| compound | symmetry | system | theory | remark | lowest principal elastic dipole moment at charge +1 and EF = Ev (positive sign: defect expands the lattice) [eV] | P2 (principal elastic dipole components ordered P1 ≤ P2 ≤ P3, positive = expansive), q = +1, EF = E_VBM [eV] | most positive principal value of the elastic dipole tensor for charge state +1, Fermi level pinned at the VBM (positive for an expansive defect) [eV] |
|---|---|---|---|---|---|---|---|
| cubic Y2O3 | Ia-3 | vacancy–Al complex (VO–AlY), minimum-energy configuration at every charge state | hybrid DFT (HSE06) | the supercell may bias an open shell's anisotropy; not checked against measurements | -15.3 | -13.7 | -10.1 |
| 4H-SiC | - | vacancy–Ge complex (VC–GeSi), minimum-energy configuration at every charge state | DD-r2SCAN | not checked against measurements | -3.9 | -1.0 | 9.8 |